HISS run on ZnTiSc2N [P4/mmm], H_i× center, simulation box of 30 atoms finished: DOS near EF (about ±0.4 eV) = 0.343 states/eV per atom
HSE06 hybrid DFT run on CuNi3Sn2Sb [Cm] finished: DOS near EF (about ±0.2 eV) = 0.318 states/eV per atom
r2SCAN meta-GGA run on Zn2Mo3O8 [P63mc] (remark: doubtful: this method may have relaxed the cell to another structure than the given one) finished: heat of formation = -1.94 eV atom⁻¹
rVV10 run on AlCr4Te8 [F-43m], V_Te× center (3-fold site), simulation box of 26 atoms finished: DOS near EF (about ±0.4 eV) = 0.299 states/eV per atom, near-EF spin polarization = 72.81 %, net μ_spin per cell = 23.98 μ_B, maximum atom-resolved spin moment = 3.292 μ_B
v2-sregTM run on GaMnMoC [P-3m1] finished: DOS near EF (about ±0.4 eV) = 0.432 states/eV per atom, near-EF spin polarization = -29.54 %, maximum atom-resolved spin moment = 2.257 μ_B
HSE06 hybrid DFT run on Pt3PdTe5Se3 [R3] finished: theoretical band gap = 0.00 eV
r2SCAN+D3(BJ) run on CrTe2I [C2/m] finished: a = 13.60 angstrom, b = 3.948 angstrom, c = 9.476 angstrom
MACE-MPA-0 (machine-learned potential) run on Ca3Pt7Al2 [C2/m], neutral Pt-on-Ca antisite (20-fold site), 36-atom cell, from the pure elements finished: formation energy = 2.23 eV
HSE06 hybrid DFT run on SnHfSrRaO6 [F-43m], La_Ra center, on 1 of 4 sublattice sites finished: theoretical max. energy gap near EF = 5.326 eV, theoretical electronic gap between occupied and empty levels = 0.000 eV
rev-vdW-DF2 run on Cs2WClBr5 [I4mm], neutral W interstitial, 36-atom cell finished: DOS near EF (about ±0.4 eV) = 0.750 states/eV per atom
MACE-MPA-0 (machine-learned potential) run on CuMg4O5 [I4/mmm], Sb_Cu center, on 1 of 5 sublattice sites finished: substitution energy = -0.58 eV
HSE06 hybrid DFT run on Ga3Al2N2Sb2P [Cm] finished: DOS near EF (about ±0.4 eV) = 0.107 states/eV per atom